Within r2SCAN+rVV10, the (101) surface of Ti4CoGe3 (I4/mcm) (8.8 Å film) (remark: doubtful: it includes the strain energy of another functional's geometry) is found to have a surface energy per unit area of 2.1 J/m².
Within DFT-HSE06, a film, in (100) orientation, of SrAl2Te4 (thickness: approx. 12 Å, indexing: ordered cell, substitution: Se for outermost Te) is found to have an ionisation energy of 5.9 eV.
Within MACE-MPA-0+D3(BJ) (machine-learned potential), In4AlGaTe2Se4 (Cm) is found to have a B0 of 28 GPa.
SrScCuTe3 (P21/m) was studied in DFT-r2SCAN, where its average electron effective mass equals 0.55 m₀.
Within TM, Nb substituting for Hf in CaY2HfP4 (P2/m) (1 in 4) is found to have an average DOS within approximately ±0.4 eV of the Fermi level of 0.187 states/eV per atom.
LiPoSeS (F222) was studied in DFT-HSE06, where its theoretical E_gap equals 0.0 eV.
Within HISS, IrRh2NiAl4(10-10) surface (R-3m, #166) (3.6 Å thick) (remark: doubtful: it includes the strain energy of another functional's geometry) is found to have a surface energy per unit area of 2.4 J/m².
A neutral H interstitial defect in Pt2S2SeTe (P3m1, #156) (36-atom supercell, referenced to the pure elements) was studied in vdW-DF3-opt1 (remark: doubtful: it includes the strain energy of another functional's geometry), where its defect formation enthalpy ΔHf equals 0.4 eV.
Hf6CN2(11-20) surface (P-31m, #162) (8.3 Å thick) was studied in vdW-DF3-opt2 (remark: doubtful), where its average DOS within approximately ±0.2 eV of the Fermi level equals 1.069 states/eV per atom.
Sc4CN (C2/m) was studied in DFT-PBEsol, where its cell volume per atom equals 16 Å^3/atom.
Within SOGGA, BaAu2BiSb (P4/nmm, #129) (remark: doubtful: it includes the strain energy of another functional's geometry) is found to have a formation enthalpy of -0.6 eV/atom.
Within DFT-r2SCAN, Sc3RhAl3Sn2(10-10) surface (P-62m, #189) (12.0 Å thick) is found to have a surface energy per unit area of 1.1 J/m².
InGaAl2N4 (C2/m, #12) was studied in DFT-r2SCAN, where its unit-cell edge length a equals 10.01 Å, its unit-cell parameter b equals 2.998 Å and its lattice constant c equals 5.232 Å.
A Pt dopant on a Zn site in zinc orthosilicate phase II (substituted fraction x = 1/8) was studied in DFT-r2SCAN (remark: doubtful: two programs disagree under PBEsol), where its largest local magnetic moment (spin contribution) equals 1.411 μB.
Within DFT-r2SCAN, CaNbGe (I4/mmm, #139) is found to have a cell volume per atom of 22 Å^3/atom.
A neutral vacancy on the Ta sublattice in Ta3Ni (Pm-3n, #223) (cell size N_atoms = 32) was studied in DFT (LDA), where its average DOS within approximately ±0.4 eV of the Fermi level equals 0.905 states/eV per atom.
RbNbI4Cl2 (P-1, #2) was studied in DFT (LDA), where its directionally averaged hole effective mass (harmonic mean) equals 0.361 m₀.
A neutral vacancy on the Ti sublattice in BaTiN2 (P4/nmm, #129) (32-atom supercell, referenced to the pure elements) was studied in DFT-r2SCAN, where its defect formation enthalpy ΔHf equals 10.5 eV.
Within rMGGAC, RhPd(11-20) surface (P3m1, #156) (9.5 Å thick) is found to have an average DOS within approximately ±0.2 eV of the Fermi level of 1.705 states/eV per atom.
A neutral Ge antisite on the Rh site in SrRhIrGe2 (I-4m2, #119) (cell size N_atoms = 25) was studied in mBEEF, where its average DOS within approximately ±0.4 eV of the Fermi level equals 0.356 states/eV per atom.
An As dopant on a S site (site 1 of 7) in Ta2Sn2S7Se (P3m1, #156) (substituted fraction x = 1/28) was studied in r2SCAN+D3(BJ), where its unit-cell edge length a equals 3.531 Å, its lattice constant c equals 23.94 Å, its average nearest-neighbor distance at the 3-coordinate dopant site equals 2.641 Å and its volume change per atom equals 0.188 %.
WCo4Al(10-10) surface (P-3m1, #164) (4.0 Å thick) was studied in DFT-r2SCAN, where its surface energy per unit area equals 2.5 J/m².
A Br dopant on a Cl site (2-fold site) in H8CdCuO4Cl4 (P-1, #2) (substituted fraction x = 1/12) was studied in DFT (LDA), where its largest local magnetic moment (spin contribution) equals 0.502 μB.
The (10-10) surface of Ca3RhIn3Ge2 (P-62m) (6.3 Å film) was studied in DFT-r2SCAN, where its electron work function equals 3.5 eV.